DFT results

r2SCAN+U and HSE06 run on Tl2Co(H2P2O7)2·2H2O (P-1) finished: static dielectric constant κ = 7.9
r2SCAN and r2SCAN+rVV10 run on BaSrMgBi2 (Cmc2_1, orthorhombic) finished: static dielectric constant κ = 17.0
r2SCAN and r2SCAN+rVV10 run on Cu4ZrTe4 (I-42m, tetragonal) finished: static dielectric constant κ = 10.9
DFT-r2SCAN run on TmCuS2 (Pnma) finished: static dielectric constant κ = 14.2
DFT-r2SCAN run on MgZnW2N4 (P-3m1, trigonal) finished: static dielectric constant κ = 21.6
DFT-r2SCAN run on HfZrO4 (HZO) (I4_1md, tetragonal) finished: static dielectric constant κ = 74.2 [expt.: Hf0.5Zr0.5O2 (alloy, mixed orthorhombic/tetragonal): static permittivity = 36 (298 K, 10 nm ALD film, oxygen-rich (10 s ozone dose), 1 kHz, zero bias, small-signal capacitance)]
r2SCAN and r2SCAN+rVV10 run on Zn5In2Te8 (I-4m2, tetragonal) finished: static dielectric constant κ = 11.7
DFT-r2SCAN run on CsCd(NO2)3 (cesium cadmium nitrite) (R3, rhombohedral) finished: static dielectric constant κ = 6.1
r2SCAN and HSE06 run on Cs2KCuF6 (Fm-3m, cubic) finished: static dielectric constant κ = 6.3
DFT-r2SCAN run on CuAlS2 (copper aluminum disulfide) (P-4m2, tetragonal) finished: static dielectric constant κ = 8.0 [expt.: CuAlS2 (I-42d): static permittivity = 7]
r2SCAN and r2SCAN+rVV10 run on anti-PbCl2-type cesium sulfide finished: static dielectric constant κ = 9.2
r2SCAN+rVV10 and HSE06 run on C12H14CuN4O5 (C2, monoclinic) finished: static dielectric constant κ = 3.9
DFT-r2SCAN run on La2GeWO8 (I-4, tetragonal) finished: static dielectric constant κ = 16.8
r2SCAN and r2SCAN+rVV10 run on GaSiSe3 (P-31m, trigonal) finished: static dielectric constant κ = 16.4
DFT-r2SCAN run on Zn2GeS4 (I-42m, tetragonal) finished: static dielectric constant κ = 8.3
r2SCAN and r2SCAN+rVV10 run on Ba2SiTe2S2 (P2_1/m, monoclinic) finished: static dielectric constant κ = 10.6